First-principles data

r2SCAN+D3(BJ) predicts that BTeF in R3m has a volumetric mass density of 4.412 g/cc, an average distance from each atom to its closest neighbor of 1.676 angstrom, a lattice parameter a of 3.608 angstrom and an average Te-site bond length (3 nearest neighbors) of 2.319 angstrom. DFT (PBEsol) predicts that BaCuAgO2 in No. 15 has a longitudinal wave velocity of the polycrystalline aggregate of 3.860 km/s, a polycrystalline transverse sound velocity of 1.792 km/s and a Debye temperature from elastic wave velocities of 233.8 K. DFT (PBEsol) predicts that WV2 in No. 227 has an average volume per atom of 13.8 Å^3/atom. CHGNet 0.3.0+D3(BJ) (machine-learned potential) predicts that yttrium pyrogermanate in No. 12 has a minimum optical phonon frequency ω_min at the Γ point (imaginary modes negative) of 30.47 1/cm. DFT-LDA predicts that WNbSi2 in No. 99 has a calculated electronic band gap of 0.00 eV. r2SCAN meta-GGA gives Cu2CdTiS4 in No. 121 a volumetric mass density of 4.297 g/cc, an average distance from each atom to its closest neighbor of 2.325 angstrom, a lattice parameter a of 5.504 angstrom, a c of 10.60 angstrom and an average Ti-site bond length (4 nearest neighbors) of 2.291 angstrom. HSE06 hybrid DFT predicts that BaRh3B2 in No. 191 (biaxially strained by -1% in the (0001) plane) (remark: without LO-TO splitting) has a top zone-centre optical mode of 578 1/cm. rev-vdW-DF2 predicts that HfSi7 in No. 225 has a D(E) averaged from about 0.2 eV below to about 0.2 eV above E_F of 0.400 states/eV per atom. optB88-vdW gives BaMg3S4 in No. 194 a calculated direct band gap of 1.985 eV. r2SCAN meta-GGA predicts that ordered Hf0.5Ti0.5N in No. 51 (constrained to the HfMoN2 lattice) has an average distance from each atom to its closest neighbor of 2.212 angstrom and an average Ti-site bond length (6 nearest neighbors) of 2.216 angstrom. AM05 gives BaLaZn4 in P6/mmm a heat of formation of -0.19 eV per atom. r2SCAN meta-GGA gives GaAl2N3 in Imm2 (+2% biaxial strain in the (001) plane) an average volume per atom of 10.9 Å^3/atom.